Calculated properties

| Crystal | Symmetry | System | Method | Remark | Result |
|---|---|---|---|---|---|
| GaAlPAs | P3m1 | +0.5% biaxial strain in the (0001) plane | DFT (PBEsol) | - | hole effective mass (harmonic mean over directions) 0.204 m_0; energy difference ΔE with respect to the unstrained lattice 0.548 meV atom⁻¹; average in-plane stress (tensile positive) 0.884 GPa |
| hexagonal SnSiO₄ | P6₃mc, no. 186 | - | LDA+U | doubtful | hole effective mass (harmonic mean over directions) 2.288 m_0 |
| cubic antiperovskite Na₃OCl | - | +1% biaxial strain in the (111) plane | TASK | - | hole effective mass (harmonic mean over directions) 3.318 m_0 |
| cubic potassium hexachlorostannate (K₂SnCl₆) | Fm3̄m, no. 225 | +2.4% uniaxial strain along [110] | DFT (r2SCAN) | doubtful | hole effective mass (harmonic mean over directions) 1.173 m_0 |